Q: What does r2SCAN give for As₂Cu₂Na₃Rb (No. 6)?
A: The mean Bader charge on rubidium atoms is 0.68 e, the mean Bader charge on sodium atoms is 0.81 e, the mean Bader charge on copper atoms is -0.14 e and the mean Bader charge on arsenic atoms is -1.42 e.

Task: estimate the r²SCAN+rVV10 result for Ba₂ClHI₂ (No. 115).
Answer: mean Bader charge on barium atoms 1.53 e, mean Bader charge on hydrogen atoms -0.72 e, mean Bader charge on iodine atoms -0.76 e and mean Bader charge on chlorine atoms -0.81 e

Q: What does r2SCAN give for Cu₂Ni₅W (No. 139)?
A: The mean Bader charge on tungsten atoms is 0.87 e, the mean Bader charge on nickel atoms is -0.18 e and the mean Bader charge on copper atoms is 0.01 e.

Task: estimate the r²SCAN+U result for O₇V₃Zn (No. 62).
Answer: mean Bader charge on zinc atoms 1.44 e, mean Bader charge on vanadium atoms 2.12 e and mean Bader charge on oxygen atoms -1.12 e